First-principles data

An O atom (bonded to 1 In and 3 Zn; 2.82 Å from the defect) at an O vacancy holding two H (charge 0; as two H on metals; the missing O was bonded to 1 In, 1 Ga and 1 Zn; nearest metals Zn at 1.5 Å, Ga at 2.0 Å, In at 2.2 Å, Ga at 2.8 Å and Zn at 3.7 Å) in amorphous In-Ga-Zn oxide (In:Ga:Zn = 2:1:1) was studied in r²SCAN (remark: not checked against measurements; a learned potential made the glass; with the core hole its sign may differ), where its initial-state O 1s core-level shift (CLS) from the mean O binding energy in the defect-free film equals 0.26 eV and its initial-state contribution to the O 1s binding energy shift, referenced to the same atom with no defect present equals 0.24 eV. Within r2SCAN ΔSCF on r2SCAN+rVV10 geometries, a surface Ge atom (bonded to 3 Ge, and to F of the adsorbate; 0.5 Å below the adsorbate-free surface's top heavy atom; one of 2 alike) beside reacted F2 (split into 2 × F (on Ge)) on bare Ge(100) slab with p(2×2) dimer buckling (surface concentration Γ = 0.78 nm⁻²) (remark: a 3p hole stands in for the 3d one; other products may be lower) is found to have a Ge 3d5/2 BE (vs. E_vac of the adsorbate-free surface, one-point calibration to experiment) of 34.33 eV, a Ge 3d5/2 binding energy shift relative to the substrate peak of 0.53 eV, an initial-state contribution to the Ge 3d5/2 core-level shift relative to the substrate peak of 0.23 eV and a final-state (screening) contribution to the Ge 3d5/2 binding energy shift from the substrate line of 0.30 eV. Within r2SCAN with semicore states, a Ga atom (bonded to 4 O at 1.84 to 1.90 Å) (the lower in coupling of 2 such) in amorphous InGaZnO_x (In/Ga/Zn molar ratio 3/2/1) (quenched, defect-free, sample ID 2) (remark: such values missed their lab check; a learned potential made the glass) is found to have a C_Q(⁷¹Ga) of 20.7 MHz. SiCl4 adsorbed on amorphous SiO2 with 4.1 F per nm² (coverage 0.69 per nm², intact) was studied in ωB97M-V//r2SCAN+rVV10 (remark: not checked against measurements; one small patch, and a learned potential made the glass; the surface is metastable, as it has a lower form), where its adsorbate binding energy E_b (more negative = stronger binding) equals -0.54 eV. SrPt2Cd4 (P42/mnm) (r2SCAN structure) was studied in PBEsol + Boltzmann transport with a constant mean free path (remark: the same calculation in r2SCAN missed its lab check), where its effective carrier density derived from the magnitude of the averaged Hall coefficient at 295 K equals 22.3 ×10²² cm⁻³ and its Hall mobility per nm of mean free path at 295 K equals 0.188 cm²/Vs. An O atom (bonded to 2 In and 1 Ga at 1.84 to 2.22 Å) in amorphous InGaZnO4 (cooled at 270 K/ps) (defect-free, quenched sample 6) was studied in r²SCAN (remark: such values missed their lab check; a learned potential made the glass), where its ¹⁷O C_Q equals 6.02 MHz and its η_Q equals 0.45. the formation of MoOBr₃* and Br* from MoOBr₄* on the Mo/N-terminated β-Mo₂N(001) slab was studied in optB88-vdW//rev-vdW-DF2 (remark: the same calculation in rev-vdW-DF2 missed its lab check), where its activation barrier relative to the adsorbed reactant equals 0.01 eV and its transition-state energy referenced to the vapour-phase reactant equals -6.46 eV. Within ωB97X-D3(BJ), the reactant-side complex in the gas-phase protolytic ligand exchange NbF₅ + (CH₃)₃CNH₂ → Nb((CH₃)₃CNH)F₄ + HF (multiplicity: singlet) is found to have a distance between the Nb and F atoms whose bond is broken in the reaction of 1.88 Å, a Mayer bond order of the Nb–F bond broken in the reaction of 0.92, a distance between the H and N atoms whose bond is broken in the reaction of 1.02 Å, a Mayer bond order of the H–N bond broken in the reaction of 0.95, a r_Nb–N (bond formed during the reaction) of 2.32 Å and a Mayer bond order (MBO) of the Nb–N bond created during the reaction of 0.41. Within HSE06 + Boltzmann transport with a constant mean free path, C15 LaNi₂ (Fd-3m) (r2SCAN-relaxed structure) (remark: the same calculation in r2SCAN missed its lab check) is found to have an effective carrier density derived from the magnitude of the averaged Hall coefficient at 295 K of 1.70 ×10²² cm⁻³ and a Hall mobility per nm of mean free path at 295 K of 2.33 cm²/Vs. AlMe2Cl adsorbed on bare β-Si3N4(10-10) (coverage 0.76 per nm², reacted: split into AlCH3 (on N), CH3 (on Si) and Cl (on Si), 1 Al-C and 1 Al-Cl bonds opened) was studied in r2SCAN+rVV10, where its Bader charge of the adsorbate, summed over its original atoms equals 0.20 e and its adsorption-induced vacuum level shift equals -0.54 eV. the reaction Pt(MeCp)(CH3)3* → Pt(CH3)3* + (MeCp)* on Pt(111) was studied in r2SCAN+rVV10//rev-vdW-DF2 (remark: the same calculation in rev-vdW-DF2 missed its lab check), where its activation barrier relative to the adsorbed reactant equals 0.44 eV and its transition-state energy referenced to the vapour-phase reactant equals -1.43 eV. Within rev-vdW-DF2, the band of the O-H stretch of hydrogen-bonded OH bonded to two Al (2 modes per cell) at the reacting site before the step O-H* + HfI4 → O-HfI3* + HI on hydroxylated α-Al2O3(0001), with 15.3 bridging OH per nm² (1.4 nm² cell) is found to have a mean length of the bonds involved in the stretch of 0.986 Å. The reaction Si-H* + Ru(PhEt)(Et-chd) → Si-Ru(Et-chd)(PhEt·H)* (Ru(PhEt)(Et-chd) = (1-ethyl-1,4-cyclohexadiene)(ethylbenzene)ruthenium) on dimerized Si(100)-(2×1) surface saturated with one H atom per dimer atom (1.18 nm² slab cell, gas phase at 10 Pa) was studied in transition-state theory on HSE06-D3(BJ)//r2SCAN+rVV10 (remark: r2SCAN+rVV10 missed its lab check on sticking probabilities; a higher saddle may lie on the way; a lower path may exist; crowded by its periodic images; the path runs on past a lower product; the product can fall back, so it assumes a further step that takes 1 s; with estimated vibrations), where its log10(net TOF / s⁻¹) at 150 °C, without competing reactions equals -16.6, its log10(net TOF / s⁻¹) at 250 °C, without competing reactions equals -16.7, its log10(net TOF / s⁻¹) at 350 °C, without competing reactions equals -16.7 and its log10(net TOF / s⁻¹) at 450 °C, without competing reactions equals -16.8. Randomly distributed C_Si substitutional defects in tetragonal WSi₂ (I4/mmm) (3.2 defects per 100 lattice sites, i.e. 5% of the Si sublattice) was studied in PBEsol (remark: many defects may have changed form on relaxing), where its typical C–C nearest-neighbor distance equals 5.10 Å, its typical nearest-neighbor distance from C to W equals 2.26 Å, its typical nearest-neighbor distance from C to Si equals 2.07 Å, its typical W–W nearest-neighbor distance equals 3.16 Å, its typical nearest-neighbor distance from W to Si equals 2.59 Å and its typical Si–Si nearest-neighbor distance equals 2.59 Å. Within r²SCAN, the recoil ejection of OH from the surface of hydroxylated monoclinic ZrO2(-111), with 4.5 bridging OH per nm² (kick along the outward normal to the group OH as a whole, which has 2 O-Zr bonds to the surface and whose O lies 0.39 Å below the highest atom, 1.33 nm² cell at 0 K) (remark: on a coarse k-mesh that may miss the band edges) is found to have a calculated slab E_g before the momentum kick of 4.43 eV. Within r²SCAN, the Σ13(320)[001] symmetric tilt GB in fcc Au (remark: not checked against measurements) is found to have a work of separation per unit area of 1.88 J/m^2. Within transition-state theory on ωB97M-V//r2SCAN+rVV10, the etch step CH3Cl(g) → CH3 (on 1 O) + Cl (on 1 Ti) (CH3Cl breaking its C-Cl bond) on unmodified anatase TiO₂(101) (in-plane supercell area: 1.16 nm2) (remark: not checked against measurements) is found to have a log10 of the rate per empty site in s⁻¹ for gas-phase reactant at 1 Torr crossing the barrier at 25 °C of -18.6, a log10 of the rate per empty site in s⁻¹ for gas-phase reactant at 1 Torr crossing the barrier at 250 °C of -9.9, a log10 of the rate per empty site in s⁻¹ for gas-phase reactant at 1 Torr crossing the barrier at 600 °C of -5.1, a log10 of the unimolecular rate constant in s⁻¹ at 25 °C, adsorbed state to transition state of -17.5, a log10 of the unimolecular rate constant in s⁻¹ at 250 °C, adsorbed state to transition state of -4.9 and a log10 of the unimolecular rate constant in s⁻¹ at 600 °C, adsorbed state to transition state of 1.8. one N atom replacing one O atom in amorphous In-Zn oxide (In:Zn atomic ratio 1:3) (parent site O, CN = 4: Zn (2.02 Å), In (2.11, 2.11, 2.45 Å)) was studied in r²SCAN (remark: a learned potential made the glass; not checked against measurements, and a related check on crystals missed; a single hole may be bound too weakly; one site in one model), where its E_CBM - E(0/1+) equals 0.51 eV, its E_CBM - E(1−/0) equals 0.13 eV, its E(0/1+) - E_VBM equals 0.44 eV and its E(1−/0) - E_VBM equals 0.82 eV. CH₃F* -> CH₃* + F* on PtSi(011) with Si termination, in the b < a < c setting was studied in optB88-vdW//rev-vdW-DF2 (remark: the same calculation in rev-vdW-DF2 missed its lab check), where its activation barrier relative to the adsorbed reactant equals 0.34 eV and its transition-state energy referenced to the vapour-phase reactant equals 0.08 eV. Within r2SCAN+rVV10, one Sb atom on substrate-free monolayer 1H-WSe₂ with one vacant W site (in its adsorbed configuration, reached from the upper face) is found to have an atoms-in-molecules (AIM) charge on Sb of 0.85 e, a local magnetic moment on the Sb atom from Hirshfeld partitioning of 0.07 μB, a M_tot of 3 μB and a nearest-neighbour Sb–Se distance of 2.54 Å. Interstitial P in GeSi3 (P-4m2) (an ordered alloy, in the growth that favours it most, with chemical potentials relative to the elements of -0.36 eV for P) was studied in r2SCAN with HSE06 band edges (remark: a lower state may be missing; not checked against measurements), where its formation energy (charge +1, Fermi level at VBM) equals 3.19 eV, its formation energy (charge 0, Fermi level at VBM) equals 3.59 eV, its formation energy (charge -1, Fermi level at VBM) equals 4.18 eV and its defect formation energy E^f for a mid-gap Fermi level equals 3.59 eV. Within scalar-relativistic r2SCAN, the Fe + Cs system (two neutral atoms in free space) (lowest-energy electronic state found) is found to have an E_HOMO at R = 1.3 Å of -4.57 eV, an E_HOMO at R = 1.4 Å of -4.07 eV, an E_HOMO at R = 1.5 Å of -3.65 eV, an E_HOMO at R = 1.6 Å of -3.26 eV, an E_HOMO at R = 1.8 Å of -2.77 eV and an E_HOMO at R = 2 Å of -3.38 eV. the product complex of the gas-phase protolysis Pt(MeCp)(CH3)3 + HI → Pt(CH3)3I + MeCpH (singlet; MeCpH: 1-methylcyclopentadiene) was studied in r2SCAN-D4//ωB97X-D3(BJ) (remark: not checked against measurements), where its ΔH(298 K) relative to separated reactants equals -64.8 kJ mol⁻¹. Within RPBE//r2SCAN+rVV10, the reaction H* + H* → H2(g) (recombinative desorption) at two neighbouring rebonded atoms at a step's foot (Si-H and Ge-H) on otherwise clean Si(001)-(2×1) with rebonded SB step edges (4.73 nm² simulation cell) (remark: not checked against measurements; a structure isn't fully relaxed; the steps were kept buckled, though a level form with spins is lower in some methods) is found to have an energy change of reaction, final state = separated products of 1.29 eV, a ΔE_r to the adsorbed product state, prior to desorption of 1.32 eV and an E_des of the gaseous product of -0.03 eV.